Calculated properties

Q: What does HISS give for the ordered AlP0.6As0.4(100) surface in C2, #5 (17.6 Å film)?
A: The calculated minimum direct band gap is 1.619 eV.

Q: What does DFT-PBEsol give for a substitutional cobalt impurity at the nickel site in RhNiSi2 in P4mm, #99 (12.5% Co)?
A: The density of states within about 0.4 eV of the Fermi energy is 0.446 states/eV per atom.

Task: estimate the DFT-HSE06 result for a (110) thin film of ruthenium diboride (about 7 Å thick, with Al for the outermost B).
Answer: calculated Eg 0.0 eV

Q: What does HSEsol give for the (100) surface of In2PSb in C2 (4.4 Å film) (remark: doubtful: the k-mesh, or the interpolation on it, may be too coarse)?
A: The electron affinity (EA) is 3.4 eV.

Task: estimate the DFT-PBEsol result for a substitutional chlorine impurity at the sulfur site (next to 1 Hg and 3 Zn) in Cd2HgZn3S6 in P3m1, #156 (1 in 18) (remark: doubtful).
Answer: substitution energy E_sub 0.9 eV

Q: What does DFT-r2SCAN give for a substitutional lead impurity at the titanium site (site 3 of 3) in Hf2Ti5N7 in R-3m, #166 (20% Pb)?
A: The density of states within about 0.4 eV of the Fermi energy is 0.283 states/eV per atom.

Q: What does vdW-DF-cx give for YAl in Pm-3m?
A: The density of states within about 0.4 eV of the Fermi energy is 0.423 states/eV per atom, the VRH shear modulus G is 37.08 GPa, the modulus of elasticity (Hill average) is 93.59 GPa, the single-crystal elastic constant C11 is 84.21 GPa, the single-crystal elastic constant C12 is 56.21 GPa and the single-crystal elastic constant C44 is 69.48 GPa.

Q: What does DFT-r2SCAN give for a neutral Sn-on-Si antisite (site 2 of 5) in SnSi11 in C222 (48-atom cell, Si-rich)?
A: The formation enthalpy is -0.1 eV.

Q: What does DFT-HSE06 give for Zr substituting for La in LaScGeO5 in C2/c (1 in 4)?
A: The calculated largest gap near EF is 3.709 eV, the calculated ε(lowest unoccupied) − ε(highest occupied) is 1.745 eV, the net μ_spin per cell is 1 μB and the largest single-site spin moment (m_max) is 0.433 μB.

Task: estimate the DFT-HSE06 result for a substitutional cobalt impurity at the nickel site in Y5NiPb3 in P63/mcm, #193 (1 in 4).
Answer: density of states within about 0.4 eV of the Fermi energy 0.495 states/eV per atom

Q: What does DFT (LDA) give for PdAl2 in Fm-3m, #225?
A: The density of states within about 0.4 eV of the Fermi energy is 0.380 states/eV per atom.

Q: What does DFT-r2SCAN give for a neutral C interstitial in Cs2LiCoC6N6 in Fm-3m (32-atom cell, from the pure elements)?
A: The formation enthalpy is 7.4 eV.

Task: estimate the PET-OMAD-S (machine-learned potential) result for ordered Hg0.2Zn0.7Cd0.1S0.4Se0.6 in Cm, #8.
Answer: VRH shear modulus G 23.51 GPa, modulus of elasticity (Hill average) 62.60 GPa, highest zone-center phonon frequency of the computed cell 324.1 cm⁻¹, energy of mixing ΔE_mix (reference states: HgZn4S2Se3 and HgCd4S2Se3, both in space group R3m) 6.048 meV atom⁻¹, ν_VRH 0.332 and polycrystalline P-wave velocity 4.035 km/s

Task: estimate the DFT-PBEsol result for the Pd3AuSn(001) surface in C2/c, #15 (4.6 Å film).
Answer: calculated Eg 0.0 eV

Task: estimate the DFT-PBEsol result for La substituting for Mg (site 1 of 2) in MgCd2ZnO4 in Cm (1 in 4) (remark: doubtful: it relaxed to a cell whose proportions differ from the given one's by over 8%).
Answer: calculated largest gap near EF 0.520 eV and calculated ε(lowest unoccupied) − ε(highest occupied) 0.000 eV

Q: What does DFT-r2SCAN give for a substitutional lead impurity at the indium site in ordered In0.25Ga0.5Al0.25P in P3m1, #156 (1 in 4)?
A: The substitution energy E_sub is 1.9 eV.